Nb5Al in C2/m, no. 12 by r²SCAN → net magnetic moment μ 0.0 Bohr magnetons per atom